DFT results

r2SCAN run on CoMn2O5(OH) [Pmn2_1] finished: formation enthalpy = -1.69 eV/atom
r2SCAN run on SrCoSb2S5 [P2_1/c] finished: formation enthalpy = -0.80 eV/atom
r²SCAN+rVV10 run on Pb2S [Pmma] finished: formation enthalpy = -0.42 eV/atom
r²SCAN+rVV10 run on TaCoAs2 [P63/mmc] finished: formation enthalpy = -0.41 eV/atom
r2SCAN run on Ba2NiZn2P3 [P63/mmc] finished: formation enthalpy = -0.81 eV/atom
r2SCAN run on YFeC [Pnma] finished: formation enthalpy = -0.13 eV/atom
r2SCAN run on ZrCo3Ge3 [Cmmm] finished: formation enthalpy = -0.28 eV/atom
r²SCAN+rVV10 run on RuHg3Sn [R-3m] finished: formation enthalpy = 0.02 eV/atom